Calculated properties

crystal	space group	theory	magnetic moment per atom [μB per atom]
CrTiB4	Immm	r2SCAN	0.31
Sn2RuSc8	Immm	r2SCAN	0.43